formula	space group	system	functional	remark	substitution energy [eV]
tetragonal RbLiTe	P4/nmm, no. 129	Cs_Rb, 1 in 16	PBEsol	-	-0.02
tetragonal Ni5SiAs	P4/mmm, no. 123	Ge_As, 1 in 4	PET-MAD-S 1.6 (machine-learned potential)	-	0.26
tetragonal AgCu2TiS4	I-42m, no. 121	P_S, 1 in 16	PBEsol	-	1.05
orthorhombic Ta3B4	Immm, no. 71	Mo_Ta (12-fold site), 1 in 15	MACE-MPA-0 (machine-learned potential)	-	1.19
tetragonal LaY2In9	P4/mmm, no. 123	Ta_Y, 1 in 4	PET-OMat-S (machine-learned potential)	-	3.05
TaIr4Al5	P4/mmm	In substituting for Al (site 2 of 3), 1 in 20	LDA	doubtful: it includes the strain energy of another functional's geometry	1.57
Zr2TiSi2	P4/mbm	Sc substituting for Ti, 1 in 6	r²SCAN-L	doubtful: it includes the strain energy of another functional's geometry	0.13
perovskite YTiO3	Pnma	W substituting for Ti, 1 in 8	PBEsol	doubtful	4.65
monoclinic Sr2AgGa	P21/m, no. 11	Na_Sr (next to 4 Ag and 3 Ga), 1 in 16	r²SCAN+SOC	doubtful: it includes the strain energy of another functional's geometry	0.71
tetragonal Ti2In5	P4/mbm, no. 127	Hf_Ti, 1 in 8	MS0	doubtful: it includes the strain energy of another functional's geometry	0.01
monoclinic Fe3Co	C2/m, no. 12	Ni_Fe (site 2 of 3), 1 in 24	HSE06	doubtful: it includes the strain energy of another functional's geometry	0.13
orthorhombic HfTi7C2N2	Pmm2, no. 25	Si_C (site 2 of 2), 1 in 8	HSE06	-	2.82